Calculated properties

Formula & Symmetry & Case & Theory & Ba-F bond length (most elongated bond of this type) under a tensile strain of 0% [angstrom] & Ba-F bond length (most elongated bond of this type) under a tensile strain of 1% [angstrom] & Ba-F bond length (most elongated bond of this type) under a tensile strain of 2.5% [angstrom] & Ba-F bond length (most elongated bond of this type) under a tensile strain of 5% [angstrom] & Ba-F bond length (most elongated bond of this type) under a tensile strain of 7.5% [angstrom] & Ba-F bond length (most elongated bond of this type) under a tensile strain of 10% [angstrom] \\
\hline
BaF2 & Fm-3m & fluorite-type structure, in tension along [110], other stresses relaxed & DFT-r2SCAN & 2.682 & 2.693 & 2.709 & 2.740 & 2.775 & 2.814 \\